DFT results

Task: estimate the B3LYP-D4/C-PCM result for the first transition state in the aqueous oxidation of the Si-Si bond of Si(OH)3-Si(OH)3 (a cluster model of silicon) by H2O2 (3 further explicit waters, etchant at 1 mol/L, multistep oxidation; at this point: Si-O forms and H transfer).
Answer: Si(central)–Si(leaving) bond length 2.345 Å, imaginary frequency magnitude 212 cm⁻¹, length of the partially formed Si-O bond 2.047 Å and bond angle between the attacking and departing groups 87 °